First-principles data

Hf2ReS3Te3 (P3m1, trigonal) was studied in vdW-DF-cx, where its computed band gap equals 0.00 eV. Within SCAN+rVV10, SnSi6C (P-42m, tetragonal) (+1.2% biaxial strain in the (001) plane) is found to have a volume of 18.7 Å³/atom. Within LDA (VWN), CaScS2 (P6_3/mmc, hexagonal) (on the lattice of CaYS2) is found to have a density of states within about 0.2 eV of the Fermi level of 0.513 states/eV per atom. Within PET-MAD-S 1.6 (machine-learned potential), MgAg2SiSe4 (I-42m, tetragonal) is found to have a shear modulus (Hill average) of 16.62 GPa, a Young's modulus (Hill average) of 45.03 GPa, an elastic constant C11 of 64.37 GPa, an elastic constant C12 of 44.58 GPa, an elastic constant C13 of 43.79 GPa and an elastic constant C33 of 71.29 GPa. Within WC, Ba2C2Te (C2/m, monoclinic) (remark: without LO-TO splitting) is found to have a highest zone-center phonon of 1822 cm-1. CaRhNiSi2 (I-4m2, tetragonal) (+2.4% uniaxial strain along [110]) was studied in SevenNet-l3i5 (machine-learned potential) (remark: without LO-TO splitting), where its highest zone-center phonon equals 346 cm-1. Within PBEsol+DMFT, Ni3InSn2 (P6/mmm, hexagonal) is found to have a largest lasting moment of a d shell in the paramagnet of 0.032 μB, a largest instantaneous moment of a d shell of 0.959 μB and a mass enhancement of the quasiparticles of 1.233. Within evGW@r2SCAN, SiSSe (Ima2, orthorhombic) (at 6 GPa) is found to have a computed smallest direct gap of 3.875 eV. Within vdW-DF-cx, MgHgSn2P4 (I-4, tetragonal) is found to have a hole mass (harmonic mean over directions) of 0.167 m_e. Within DFT-LDA, Ta5NbAs2P4 (P1, triclinic) (remark: doubtful: it includes the strain energy of another functional's geometry) is found to have an energy of mixing from Nb3AsP2 and Ta3AsP2 in the Fdd2 structure of -0.148 meV/atom. Within rVV10, Hf2SnS6 (P-3m1) (at 0.5 GPa) (remark: without LO-TO splitting) is found to have a highest zone-center phonon of 342 cm-1. Within LAK, Hf4AlC2Te (P-6m2, hexagonal) is found to have a volume of 17.3 Å³/atom. Within r2SCAN meta-GGA, BaTaN2 (R-3m) is found to have a density of states within about 0.2 eV of the Fermi level of 0.354 states/eV per atom and a mean Fermi velocity of 5.933 10⁵ m/s. CuAlSe2 (copper aluminum selenide) (P4_2/m, tetragonal) was studied in HSE06 hybrid DFT, where its computed band gap equals 3.62 eV. As measured, CuAlSe2 (I-42d) has a band gap of 2.72 eV (298 K, direct). In2Au4SbBi (Fmmm) was studied in DFT (PBEsol), where its bulk modulus equals 82 GPa. Within DFT-LDA, YZrPt (P4/nmm, tetragonal) is found to have a density of states within about 0.2 eV of the Fermi level of 0.885 states/eV per atom. Within HSE06 hybrid DFT, Sr2AuGe (Amm2) is found to have a computed band gap of 0.00 eV. Within r2SCAN meta-GGA, AlB2N2P (I-4m2, tetragonal) (at 20 GPa) is found to have a volume of 8.7 Å³/atom. Within r2SCAN+rVV10, V4NiPd (Cmmm, orthorhombic) (-1.5% biaxial strain in the (001) plane) is found to have a volume of 12.7 Å³/atom. Within MACE-MPA-0 (machine-learned potential), HfTiTa2Ge2 (I4mm, tetragonal) is found to have a volume of 17.9 Å³/atom. Within AM05, Au2PdIn (I4/mmm, tetragonal) (remark: doubtful: it includes the strain energy of another functional's geometry) is found to have a formation energy of -0.28 eV/atom. HfCu5Al4 (P4/mmm, tetragonal) was studied in SevenNet-0 (machine-learned potential) (remark: doubtful: it relaxed to a cell whose proportions differ from the given one's by over 8%), where its volume equals 14.1 Å³/atom. KIrS2 (P-3m1, trigonal) was studied in HSE12, where its computed smallest direct gap equals 2.943 eV. Within HSE06 hybrid DFT, MgHg6Te7 (R3m, rhombohedral) is found to have a computed band gap of 0.17 eV.